[GGA-PBEsol] antipolar orthorhombic (Pbca) Hf0.5Zr0.5O2 doped with 9.38 cat.% Cd, charge-compensated by oxygen vacancies on 4.69% of the O sites, fully relaxed, single Zr15Hf14Cd3O61 SQS (remark: not checked against measurements; the polar phase is strongly distorted; a more distorted form of the stress-free polar phase is lower): total energy difference with respect to the polar Pca2_1 polymorph = -25.2 meV per formula unit